1. AuCuInGaTeSe₃ [P1]: PET-OMat-S (machine-learned potential) bulk modulus B_0 43 GPa
2. rhombohedral BiAlO₃ [R3c]: vdW-DF2 average volume per atom 12.2 Å^3/atom
3. Mg₂Zn₃Al [R3̄m], biaxial ε_∥ = -0.8%, (0001) plane: PET-OMAD-S (machine-learned potential) min. optical phonon freq. at Γ (imag. as negative) 64.91 cm^-1
4. SnSi₇ [Cm], biaxial ε_∥ = +1.6%, (001) plane: HSE (remark: without LO-TO splitting) highest optical phonon frequency at Γ 502 cm^-1